{"formula": "C15H17N3O", "sg": "P-1", "xc": "r2SCAN+rVV10", "heat of formation [eV/atom]": -0.11}
{"formula": "LaEuCoH6 (lanthanum europium cobalt hydride)", "sg": "F-43m, cubic", "xc": "r2SCAN", "perceptual lightness L*": 58, "color coordinate a*": -4, "CIE 1976 b* coordinate": 11, "CIE 1976 a,b chroma": 12}
{"formula": "YPuO4 (yttrium plutonium oxide)", "sg": "P4/mmm, tetragonal", "xc": "r2SCAN", "me* [m_0]": 1.80}
{"formula": "Ba2In3Bi2", "sg": "C2/m", "xc": "r2SCAN+rVV10", "remark": "metallic, and in good metals electrons carry most of the heat", "B/G": 2.78, "speed of longitudinal sound waves [km s⁻¹]": 2.53, "transverse speed of sound [km s⁻¹]": 1.25, "Debye sound velocity vD [km s⁻¹]": 1.40, "characteristic Debye temperature Θ [K]": 128, "minimum lattice thermal conductivity [W/m·K]": 0.26}
{"formula": "Y2Ni4Ge3P", "sg": "P4mm, tetragonal", "xc": "r2SCAN", "remark": "metallic, and in good metals electrons carry most of the heat", "B/G": 2.08, "speed of longitudinal sound waves [km s⁻¹]": 5.56, "transverse speed of sound [km s⁻¹]": 3.01, "Debye sound velocity vD [km s⁻¹]": 3.36, "characteristic Debye temperature Θ [K]": 402, "minimum lattice thermal conductivity [W/m·K]": 1.0}
{"formula": "Sc3Ag2Sn4", "sg": "C2/m", "xc": "r2SCAN", "remark": "metallic, and in good metals electrons carry most of the heat", "B/G": 2.15, "speed of longitudinal sound waves [km s⁻¹]": 3.97, "transverse speed of sound [km s⁻¹]": 2.13, "Debye sound velocity vD [km s⁻¹]": 2.38, "characteristic Debye temperature Θ [K]": 249, "minimum lattice thermal conductivity [W/m·K]": 0.57}
{"formula": "InVF2 (indium vanadium fluoride)", "sg": "R-3m, rhombohedral", "xc": "r2SCAN+U+rVV10", "distance between the nearest vanadium and fluorine atoms [Å]": 2.09, "distance between the nearest indium and fluorine atoms [Å]": 3.18}
{"formula": "FeBO3", "sg": "Pnma", "xc": "r2SCAN+U", "mh* along b [m_0]": 0.98, "hole effective mass along c [m_0]": 1.6, "a-axis hole effective mass [m_0]": 2.5}